Simulation summary

Calculations on the bcc W(110) / 7 atomic planes of N-terminated rock-salt TiN(111) / bcc W(110) junction (listed from the bottom up, matched at 10:9:10 surface cells, strained by up to 1.3%, close-packed rows parallel) with PBEsol with spin–orbit coupling + Landauer transport (remark: the same calculation in r2SCAN missed its lab check on sharp joins of pure metals; an idealized interface) yield a specific resistance of 3.01 fΩ m², a mean electron reflection probability of 69.3 % and a Landauer conductance per area of 0.2303 ×10¹⁵ S/m². With DFT-LDA, we obtain for a bilayer of MoSSe (S-Mo-Se from the bottom) on MoSSe (Se-Mo-S from the bottom) sliding from AbA BcB to AbA CaC stacking (sites lettered from the bottom, anions in capitals) (remark: not checked against measurements) a 2D elastic constant C11 of one layer of 135.2 N/m and a 2D elastic constant C12 of one layer of 29.4 N/m. Calculations on cubic zinc-blende Ga₀.₇₅Sc₀.₂₅N with 4.17% of the cations substituted by Gd (stress-free, one quasi-random Ga34Sc12Gd2N48 cell) with DFT-LDA (remark: not checked against measurements) yield a lattice constant a of 4.576 Å. Calculations on a surface Ir atom (bonded to 9 Ir, and to Si of the adsorbate; 1.2 Å below the adsorbate-free surface's top heavy atom) beside reacted SiHCl3 (split into Cl2Si (on Ir and O), H (on O) and Cl (on Ir)) on O-covered Ir(111) (0.25 ML, fcc sites, 2×2) (coverage 0.98 per nm²) with r²SCAN+rVV10 (remark: other products may be lower) yield a shortest bond length Ir-Ir of 2.65 Å, a longest bond length Ir-Ir of 2.78 Å and a bond length Ir-Si (to the adsorbate) of 2.29 Å. Calculations on CH3C(CH2)NCHC adsorbed on Si-terminated CoSi2(111) with RPBE//rev-vdW-DF2 (remark: the same calculation in rev-vdW-DF2 missed its lab check) yield a formation energy (against CH4(g), NH3(g) and H2(g)) of 7.75 eV. With DFT-LDA, we obtain for wurtzite AlN with Mg on 16.7% of the cation sites and Zr on 16.7% of the cation sites ((0001) film at -3% biaxial strain, one quasi-random Al32Mg8Zr8N48 cell) (remark: not checked against measurements) a static permittivity perpendicular to c (at fixed strain) of 9.84 and a static permittivity along c (at fixed strain) of 12.26. Calculations on an In atom (neighbours O at 2.10, 2.17, 2.23 and 2.36 Å; H at 1.80 Å; nearest metal Ga at 3.17 Å; 1.8 Å from the defect) at an O vacancy holding one H (charge 0; as H on metal; the missing O was bonded to 1 In, 1 Ga and 1 Zn; nearest metals In at 1.9 Å, Zn at 2.1 Å, Ga at 2.3 Å, In at 3.3 Å and In at 3.4 Å) in amorphous In-Ga-Zn oxide (In:Ga:Zn = 2:3:1) with r2SCAN meta-GGA (remark: not checked against measurements; a learned potential made the glass; it may ionize in a larger cell; this method's Ga and In couplings were 30 to 70% too small in two measured radicals; the isotropic part lacks core polarization; this form is never the stable one in HSE06) yield an isotropic ¹¹⁵In hyperfine coupling of -340 MHz, a principal ¹¹⁵In hyperfine value (smallest in size) of -312 MHz, a principal ¹¹⁵In hyperfine value (middle in size) of -351 MHz and a principal ¹¹⁵In hyperfine value (largest in size) of -358 MHz. Calculations on a Zn atom (neighbours O at 1.88, 1.93 and 1.98 Å; H at 1.59 Å; nearest metal Ga at 2.97 Å; 1.59 Å from the defect) at interstitial H (charge 0; as H on metal; nearest metals Zn at 1.6 Å, Zn at 1.7 Å, Zn at 2.6 Å, Zn at 2.7 Å and Ga at 3.3 Å) in amorphous Ga-Zn oxide (Ga:Zn = 1:5) with r2SCAN meta-GGA (remark: a learned potential made the glass; the structure isn't a minimum in HSE06; this form is never the stable one in HSE06) yield a net s spin on the atom (in its PAW sphere) of 0.003 electrons, a net p spin on the atom (in its PAW sphere) of 0.013 electrons and a net d spin on the atom (in its PAW sphere) of 0.069 electrons. Calculations on Co on Si's site paired with one Si vacancy in CoSi [P213] with r²SCAN + transition-state theory with r²SCAN vibrations (remark: this method missed its lab check on diffusion in compounds; uses lower magnetic states in which it wasn't relaxed) yield a log10 of the defect's own diffusion coefficient in cm²/s at 300 °C of -12.5. With PBEsol + defect scattering theory, we obtain for Co at the Pt position in PtSi (platinum silicide) [Pnma] (remark: not checked against measurements; the crystal distorts easily, so it may depend on the cell; spin-orbit coupling would change it) a residual resistivity in the dilute limit (averaged over directions) of 1.19 μΩ cm per at.%, a residual resistivity in the dilute limit (along a) of 1.33 μΩ cm per at.%, a residual resistivity in the dilute limit (along b) of 1.01 μΩ cm per at.% and a residual resistivity in the dilute limit (along c) of 1.22 μΩ cm per at.%. With DFT (PBEsol), we obtain for TaNiAs [Pnma] (r2SCAN structure, axes b < a < c) a ballistic conductance per area (across the (001) plane) of 0.154 ×10¹⁵ S/m², a ballistic conductance per area (across the (100) plane) of 0.158 ×10¹⁵ S/m², a ballistic conductance per area (across the (010) plane) of 0.152 ×10¹⁵ S/m², a ballistic conductance per area (across the (110) plane) of 0.156 ×10¹⁵ S/m², a ballistic conductance per area (across the (101) plane) of 0.162 ×10¹⁵ S/m² and a ballistic conductance per area (across the (011) plane) of 0.152 ×10¹⁵ S/m². Calculations on the gas-phase abstraction Mo(PhEt)2 + OH → Mo(cyclo[C(CHCH3)CHCHCHCHCH])(PhEt) + H2O (PhEt: ethylbenzene) with PW6B95-D3(BJ)//ωB97X-D3(BJ) (remark: the same calculation in ωB97M-V missed its lab check on transition metals' reaction enthalpies) yield a reaction enthalpy at 298 K of -129.1 kJ/mol. Calculations on HF-assisted hydrolysis of the Si–O bond in the SiO₂ cluster model Si(OH)₂F-OSiH₃ in aqueous solution (3 further explicit waters, etchant at 1 mol/L, associative path) with ωB97M-V/SMD//B3LYP-D4 (remark: this method missed its lab check) yield a Gibbs energy barrier at 25 °C (largest rise from the reactants or any minimum reached first) of 67.1 kJ/mol, a log10 of the Eyring rate per bond in s⁻¹ (25 °C, 1 mol/L of etchant) of 1.0 and a log10 of the second-order Eyring rate constant per bond in L mol⁻¹ s⁻¹ (25 °C, dilute limit) of 1.0. With PBEsol (partly with r²SCAN force constants) + T-matrix and Boltzmann transport, we obtain for Ca at the Si position in 3C-silicon carbide [F4̄3m] (charge +1, 3 unpaired electrons, no free-carrier scattering) (remark: the same calculation in r2SCAN missed its lab check on dopants that give free carriers; the defect's scattering is probably a little low; leaves out scattering by the defect's spin or reorientation; may not be converged in the phonon mesh; rough, as it's largely extrapolated to long waves; from a small supercell, whose images affect the defect strongly) a lattice thermal conductivity at 300 K (1e21 defects/cm³) of 55.3 W/(m K). Calculations on a SrTiO₃-based perovskite alloy with 1 Ga on the Ti sublattice and 1 F on the O sublattice per 8 formula units (lowest arrangement found, stress-free, space group Pm, pseudocubic axes a ≤ b ≤ c, single domain at 0 K and fixed strain) with DFT (PBEsol) (remark: the same calculation in r2SCAN+rVV10 missed its lab check; a very soft mode makes the permittivity uncertain along one axis; the cell is polar, so this may be a frozen ferroelectric's response; its symmetry isn't settled; omits the quantum motion that keeps real SrTiO3 non-polar) yield a mean static permittivity of 235, a static permittivity along a of 287, a static permittivity along b of 332 and a static permittivity along c of 85.3. With r²SCAN with a full core hole, we obtain for an O atom (neighbours Zn at 2.01 Å (which has 4 O), Ga at 2.06 Å (5 O), Zn at 2.16 Å (5 O), In at 2.21 Å (6 O)) in amorphous In-Ga-Zn-O (In:Ga:Zn = 1:3:6) (defect-free, quenched sample 4, 1 eV broadening, energy scale calibrated to ZnO's measured peak) (remark: such values missed their lab check; a learned potential made the glass) an onset of the O K-edge absorption (where the cross-section reaches 0.25 Mb) of 532.11 eV, a centroid of the O K-edge absorption (over 528 to 548 eV) of 538.23 eV, a peak energy of the O K-edge absorption (1st of 3 peaks) of 533.9 eV, a peak energy of the O K-edge absorption (2nd of 3 peaks) of 536.7 eV and a peak energy of the O K-edge absorption (3rd of 3 peaks) of 540.0 eV.